First-principles data

intermetallic Fe2Sn13 (P-1, triclinic), (001) slab, 15.7 Å thick film
functional: r2SCAN
remark: doubtful: it includes the strain energy of another functional's geometry
E_surf: 0.59 J m-2

platinum silver oxide PtAgO2 (C2/m, monoclinic), (110) slab, 8.8 Å thick film
functional: optB86b-vdW
remark: doubtful: it includes the strain energy of another functional's geometry
E_surf: 1.87 J m-2

barium gold phosphide Ba8Au2P (C2/m, monoclinic), (100) slab, 13.2 Å thick film
functional: HSE06
remark: doubtful: it includes the strain energy of another functional's geometry
E_surf: 0.21 J m-2

calcium nickel phosphide CaNi2P4 (Fddd, orthorhombic), (010) slab, 9.2 Å thick film
functional: SevenNet-l3i5 (machine-learned potential)
E_surf: 0.63 J m-2

SrRu2SiP (I4mm, tetragonal), (100) slab, 6.2 Å thick film
functional: PBEsol
E_surf: 1.95 J m-2

copper(II) tantalate (P-1, triclinic), (001) slab, 17.8 Å thick film
functional: r2SCAN
remark: not the ground state
E_surf: 1.40 J m-2

NaScGe2O6 (C2/c), (001) surface, 8.0 Å film
functional: r2SCAN
E_surf: 1.29 J m-2

intermetallic AgCuNiSn (Ama2, orthorhombic), (010) slab, 8.9 Å thick film
functional: SevenNet-l3i5 (machine-learned potential)
E_surf: 0.72 J m-2